{"compound": "Ni₂Cu₃", "space_group": "#12", "method": "r2SCAN meta-GGA", "density [g/cm3]": 9.30, "energy above the convex hull of competing phases [meV atom⁻¹]": 45, "atomization energy per atom [eV/atom]": 4.15, "density of states at the Fermi level [per eV per atom]": 0.58}
{"compound": "Y₂AuC₂", "space_group": "#139", "method": "r2SCAN meta-GGA", "density [g/cm3]": 7.79, "energy above the convex hull of competing phases [meV atom⁻¹]": 282, "atomization energy per atom [eV/atom]": 5.73, "density of states at the Fermi level [per eV per atom]": 0.40}
{"compound": "MgNiMnF₆", "space_group": "#113", "method": "r²SCAN+U", "density [g/cm3]": 3.97, "energy above the convex hull of competing phases [meV atom⁻¹]": 7}
{"compound": "BiInSi₂Te₆", "space_group": "#149", "method": "r²SCAN+rVV10", "density [g/cm3]": 5.85, "energy above the convex hull of competing phases [meV atom⁻¹]": 1, "atomization energy per atom [eV/atom]": 3.24}